With DFT-LDA, we obtain for Rb substituting for Ba in Ba2BiTaO6 (space group C2/m) (1 in 8) (remark: doubtful: it includes the strain energy of another functional's geometry) a substitution energy E<sub>sub</sub> of 3.4 eV. With DFT (PBEsol), we obtain for Zn on the In site (Zn<sub>In</sub>) in L21 HfAu<sub>2</sub>In (1/8 substitution) (remark: doubtful) a substitution energy E<sub>sub</sub> of -0.3 eV. Calculations on In substituting for Al in Y4AlS3 (space group Cmmm) (1 in 4) with MS0 (remark: doubtful: it includes the strain energy of another functional's geometry) yield a substitution energy E<sub>sub</sub> of -0.1 eV. With MS1, we obtain for Se on the S site (Se<sub>S</sub>) (site 2 of 3) in InGaS<sub>3</sub> (space group P6<sub>1</sub>) (1/18 substitution) (remark: doubtful: it includes the strain energy of another functional's geometry) a substitution energy E<sub>sub</sub> of 0.2 eV. With SevenNet-0+D3(BJ) (machine-learned potential), we obtain for As substituting for Se (next to 3 Mo) in WMoS2Se2 (space group P3m1) (1 in 8) a substitution energy E<sub>sub</sub> of 0.9 eV. With r2SCAN meta-GGA, we obtain for Cd on the Al site (Cd<sub>Al</sub>) in W<sub>2</sub>MoAl (space group P4<sub>2</sub>/mmc) (1/8 substitution) a substitution energy E<sub>sub</sub> of 2.5 eV. Calculations on Zn on the Au site (Zn<sub>Au</sub>) in Pt<sub>2</sub>Au<sub>2</sub>Cu<sub>3</sub> (space group P-1) (1/8 substitution) with BEEF-vdW (remark: doubtful: it includes the strain energy of another functional's geometry) yield a substitution energy E<sub>sub</sub> of -0.7 eV. With HSE06 hybrid DFT, we obtain for a substitutional bismuth impurity at the zinc site (Bi_Zn) in KZnB3O6 (space group P-1, triclinic) (substituted fraction x = 1/4) a substitution energy E<sub>sub</sub> of 3.1 eV. With DFT (PBEsol), we obtain for Au on the Co site (Au<sub>Co</sub>) in Nb<sub>2</sub>Fe<sub>3</sub>Co (space group R-3m) (1/4 substitution) a substitution energy E<sub>sub</sub> of 1.0 eV. With r2SCAN-L, we obtain for P substituting for As (next to 3 Ga and 1 In) in InGaAs2 (space group Pmm2) (1 in 12) (remark: doubtful: it includes the strain energy of another functional's geometry) a substitution energy E<sub>sub</sub> of 0.0 eV. Calculations on Au on the Ag site (Au<sub>Ag</sub>) in ScAg<sub>2</sub>In (space group Fm-3m) (1/16 substitution) with SevenNet-0 (machine-learned potential) yield a substitution energy E<sub>sub</sub> of -0.7 eV. With r2SCAN meta-GGA, we obtain for H substituting for O (6-fold site) in SrCu2O3 (space group Cmmm) (1 in 18) a substitution energy E<sub>sub</sub> of 2.9 eV. Calculations on La on the Ba site (La<sub>Ba</sub>) in ordered Ba<sub>0.5</sub>Sr<sub>0.5</sub> (space group P6<sub>3</sub>/mmc) (1/18 substitution) with PET-MAD-S 1.6 (machine-learned potential) yield a substitution energy E<sub>sub</sub> of 0.6 eV. With SevenNet-l3i5 (machine-learned potential), we obtain for La substituting for Zr in AlB2-type ZrB2 (space group P6/mmm) (1 in 8) a substitution energy E<sub>sub</sub> of 3.5 eV. With HSE06 hybrid DFT, we obtain for Al on the Zn site (Al<sub>Zn</sub>) (11-fold site) in Ir<sub>2</sub>AuZn<sub>4</sub> (space group Cmmm) (1/16 substitution) a substitution energy E<sub>sub</sub> of -1.1 eV. Calculations on Pb on the Ta site (Pb<sub>Ta</sub>) in TiTaV<sub>2</sub>Ge<sub>2</sub> (space group P4mm) (1/4 substitution) with MS-B86bl (remark: doubtful: it includes the strain energy of another functional's geometry) yield a substitution energy E<sub>sub</sub> of 4.0 eV. With DFT-LDA, we obtain for I on the Te site (I<sub>Te</sub>) (site 1 of 4) in Cd<sub>3</sub>STe<sub>2</sub> (space group P1) (1/8 substitution) (remark: doubtful: it includes the strain energy of another functional's geometry) a substitution energy E<sub>sub</sub> of 0.1 eV. With PET-OMat-S (machine-learned potential), we obtain for Ge on the Si site (Ge<sub>Si</sub>) in Fe<sub>2</sub>Al<sub>3</sub>Si (space group Fd-3m) (1/4 substitution) a substitution energy E<sub>sub</sub> of 1.0 eV. With DFT (PBEsol), we obtain for Pd on the Ir site (Pd<sub>Ir</sub>) (4-fold site) in Mg<sub>2</sub>MnIr<sub>5</sub>B<sub>2</sub> (space group P4/mbm) (1/20 substitution) (remark: not the ground state) a substitution energy E<sub>sub</sub> of 0.3 eV. With PET-OMat-S+D3(BJ) (machine-learned potential), we obtain for Se on the S site (Se<sub>S</sub>) (site 2 of 6) in KP<sub>2</sub>BiS<sub>6</sub> (space group P2<sub>1</sub>) (1/24 substitution) a substitution energy E<sub>sub</sub> of 0.5 eV. With PET-OMat-S (machine-learned potential), we obtain for W on the Nb site (W<sub>Nb</sub>) in Sc<sub>2</sub>NbSi<sub>2</sub> (space group P4/mbm) (1/6 substitution) a substitution energy E<sub>sub</sub> of 0.5 eV. With PET-MAD-S 1.6 (machine-learned potential), we obtain for Zr on the Sc site (Zr<sub>Sc</sub>) in ScAu<sub>2</sub>AgGa<sub>2</sub> (space group P-3m1) (1/6 substitution) a substitution energy E<sub>sub</sub> of 0.5 eV. With DFT (PBEsol), we obtain for Nb on the Hf site (Nb<sub>Hf</sub>) (next to 12 Al, 1 Hf and 3 Ti) in ordered Hf<sub>0.75</sub>Ti<sub>0.25</sub>Al<sub>2</sub> (space group R3m) (1/12 substitution) a substitution energy E<sub>sub</sub> of 0.6 eV. With BEEF-vdW, we obtain for Co on the Ni site (Co<sub>Ni</sub>) in Nb<sub>3</sub>NiSe<sub>6</sub> (space group P6<sub>3</sub>22) (1/4 substitution) (remark: not the ground state; doubtful: it includes the strain energy of another functional's geometry) a substitution energy E<sub>sub</sub> of 0.0 eV.